Calculated properties

Calculations on the 193Ir Mössbauer spectrum of AsIr$_2$La$_2$O$_2$P in P4mm, #99 with r²SCAN yield a QS(Ir) of -0.73 mm/s, a zz component of the Ir electric-field-gradient tensor in its principal axis system of -4.76 ×10²¹ V/m² and an asymmetry parameter η of the Ir EFG tensor of 0.06. With r²SCAN+rVV10, we obtain for Ba$_2$Bi$_4$Cd$_3$ in Cmce, #64 a universal elastic anisotropy (A$_U$) of 0.32. Calculations on Ba$_8$CuNi$_2$ in C2/m, #12 with r²SCAN yield a zz component of the Ni electric-field-gradient tensor in its principal axis system of -3.85 ×10²¹ V/m², an asymmetry parameter η of the Ni EFG tensor of 0.19, a Ni quadrupolar coupling magnitude of 15.1 MHz, a highest Ni NQR frequency of 7.59 MHz, a zz component of the Cu electric-field-gradient tensor in its principal axis system of 2.38 ×10²¹ V/m² and an asymmetry parameter η of the Cu EFG tensor of 0.71. Calculations on a substitutional P dopant paired with a substitutional P dopant in cubic diamond (C) with HSE06 yield a (2+/1+) level relative to the valence band maximum of 3.11 eV and a (2+/1+) level's depth below the conduction band minimum of 2.19 eV.